- monoclinic HfO2 (space group P2_1/c, monoclinic), Sn at the Hf position adjacent to a Cu interstitial, in its lowest form at each charge: HSE (remark: the supercell may bias an open shell's anisotropy; not checked against measurements) shift of the defect formation energy on -1.5% hydrostatic volume change, q = +2, Fermi level pinned at the valence band maximum 125 meV, shift of the defect formation energy on +1.5% hydrostatic volume change, q = +2, Fermi level pinned at the valence band maximum -157 meV, formation enthalpy change of the defect in charge state +2 with -2% equibiaxial strain in the (001) plane, Fermi energy at the valence-band edge 134 meV, formation enthalpy change of the defect in charge state +2 with +2% equibiaxial strain in the (001) plane, Fermi energy at the valence-band edge -225 meV, strain-induced shift in formation energy for charge state q = +2 with EF at the valence band maximum, uniaxial stress along [100], ε = -1% 27 meV, strain-induced shift in formation energy for charge state q = +2 with EF at the valence band maximum, uniaxial stress along [100], ε = +1% -32 meV
- zinc-blende GaAs (space group F-43m), Ga on As's site next to S on As's site, in its lowest form at each charge: HSE formation energy change ΔE_form of the defect in charge state 0 for a -1.5% hydrostatic change in cell volume 13 meV, formation energy change ΔE_form of the defect in charge state 0 for a +1.5% hydrostatic change in cell volume -17 meV, E_f(ε) − E_f(0) for charge state q = 0, biaxial strain ε = -2% in the (001) plane, most favorable orientation -74 meV, E_f(ε) − E_f(0) for charge state q = 0, biaxial strain ε = +2% in the (001) plane, most favorable orientation -85 meV, ΔE_form (-1% strain, uniaxial stress ∥ [110], q = 0, most stable orientation) -37 meV, ΔE_form (+1% strain, uniaxial stress ∥ [110], q = 0, most stable orientation) -31 meV